DFT results

Formula, Theory, Remark, "Vertical height of Sb above the outermost atomic layer of the monolayer, charge state 0 [Å]", "net atomic charge of Sb from Bader analysis, charge state 0 [e]", Total spin magnetisation (q = -1) [μB], Nearest-neighbor distance of the Sb atom (to Se) in the -1 charge state [Å], "Vertical height of Sb above the outermost atomic layer of the monolayer, charge state -1 [Å]", "net atomic charge of Sb from Bader analysis, charge state -1 [e]"
Sb-adatom defect on free-standing monolayer PdSe2 in the pentagonal phase, HSE06, "such sites, shapes and spins missed their lab check", 1.03, 0.71, 0.0, 2.57, 1.17, 0.82